DFT results

According to r2SCAN+rVV10, RbTlPdBr4 in Pmmm has a first-order pressure coefficient of the electronic gap of -158 meV/GPa, a calculated dE_g/d ln V of 2.48 eV, a calculated derivative of the smallest direct gap with respect to ln V of 2.45 eV and a bulk modulus B of 15.7 GPa.

According to r²SCAN, Ca4TaN4 in P-1, #2 has a first-order pressure coefficient of the electronic gap of 16.1 meV/GPa, a calculated dE_g/d ln V of -1.47 eV, a calculated derivative of the smallest direct gap with respect to ln V of 1.35 eV, a log-log slope of magnetic moment versus volume of -0.03 and a bulk modulus B of 91.1 GPa.